Computed values

With LDA on r2SCAN geometries, we obtain for the shifted (110) antiphase boundary in indium antimonide InSb (F-43m, no. 216) (after in-plane rigid-body translation from the ideal configuration) (remark: not checked against measurements) a fault energy per unit area of 431 mJ/m². Calculations on an N atom (in C7H19HfN2O; bonded to 2 C and Hf; one of 2 alike) of the adsorbed product of the step O-Hf(NEtMe)3* + MeOH → O-Hf(NEtMe)2(OMe)* + HNEtMe (earlier: Hf(NEtMe)4 binds at O-H and loses NEtMe as HNEtMe) on α-cristobalite SiO2(101) with 4.9 single silanols per nm² (coverage 0.61 per nm²) with r2SCAN on r2SCAN+rVV10 geometries (remark: the product may have lower forms) yield a ground-state Bader charge of N of -1.30 e, an atoms-in-molecules (AIM) charge on N with the core vacancy present and its charge counted of -1.20 e, a gain in QTAIM electron population of the adsorbate due to the core hole (exaggerates the charge transfer) of 0.11 and a range of initial-state N 1s core-level shifts among like atoms (max − min) of 0.28 eV. With ωB97X-D3(BJ), we obtain for gaseous SiF2(SMe)⁺ (singlet, cation of: difluoro(methanethiolato)silicon) a r(Si-F) (center to ligand) of 1.540 Å, a Si–S distance of 1.997 Å, an angle between two Si–F bonds of 115 °, a minimum F-Si-S angle of 122 ° and a ∠(F–Si–S)_max of 124 °. With HSE06 on r2SCAN geometries, we obtain for an In atom (neighbours O at 2.17, 2.23, 2.23, 2.25 and 2.29 Å; H at 1.86 Å; nearest metal In at 3.19 Å; 1.86 Å from the defect) at an O vacancy holding two H (charge 0; as two H on metals; the missing O was bonded to 4 In; nearest metals In at 2.1 Å, In at 2.2 Å, In at 2.6 Å, In at 2.6 Å and In at 3.5 Å) in amorphous InGaO_x (In/Ga = 2/1) (remark: such values missed their lab check, which had only other elements; a learned potential made the glass) a ¹¹⁵In C_Q of 138 MHz and an asymmetry parameter η of the electric field gradient tensor of 0.63.